Q: What does DFT (r2SCAN) give for CdPb in P4/mmm (remark: doubtful: the cell and its end members may not have kept one structure)?
A: The mixing energy relative to Pb and Cd in the Fm-3m structure is 61.58 meV/atom.